Calculated properties

Within Boltzmann equation in the hybrid HSE06, CrAsO4 (Pnma) (remark: without scattering by spins) is found to have a ratio of the lattice thermal conductivity in HSE06 at 300 K in the best direction to that in the worst of 1.04, a lattice thermal conductivity in HSE06 at 300 K in the worst direction of 15.64 W/(m K) and a mean lattice thermal conductivity at 300 K by the Boltzmann equation in HSE06 of 15.94 W/(m K).